{"compound": "CrCo₅As", "space_group": "P4/mmm", "system": "Ni_Co (12-fold site), 1 in 20", "method": "TM", "remark": "doubtful", "DOS within ~0.4 eV of EF [states/eV per atom]": 0.961, "spin polarization near EF [%]": -48.30, "total magnetization of the cell [Bohr magnetons]": 6.011, "highest spin magnetic moment among all atomic sites [Bohr magnetons]": 1.225}
{"compound": "ScMoB₂", "space_group": "Amm2", "method": "r2SCAN+SOC", "DOS within ~0.4 eV of EF [states/eV per atom]": 0.359}
{"compound": "MgNiP", "space_group": "P6₃/mmc", "method": "GGA-PBEsol", "DOS within ~0.4 eV of EF [states/eV per atom]": 0.472}
{"compound": "SrTa₃O₆", "space_group": "R3m", "method": "r²SCAN", "DOS within ~0.4 eV of EF [states/eV per atom]": 0.388}
{"compound": "YRuO₄", "space_group": "P2₁/c", "method": "HSE", "DOS within ~0.4 eV of EF [states/eV per atom]": 0.231}
{"compound": "CrB-type NbB", "space_group": "Cmcm", "system": "Mg substituting for Nb, 1 in 14", "method": "OFR2", "DOS within ~0.4 eV of EF [states/eV per atom]": 0.270}
{"compound": "LaAg₃Al", "space_group": "I4mm", "method": "r²SCAN", "DOS within ~0.4 eV of EF [states/eV per atom]": 0.688}
{"compound": "W₃MoGe₂Si₆", "space_group": "C2/m", "system": "Al_Ge, 16.7% Al", "method": "GGA-PBEsol", "DOS within ~0.4 eV of EF [states/eV per atom]": 0.187}